Y₂Pd₄Zn₃(130) surface (space group #64) by r2SCAN => surface energy per unit area 1.36 J m⁻²
Pt3Cd2 (space group P4/m), (100) surface by r2SCAN => surface energy per unit area 1.33 J m⁻²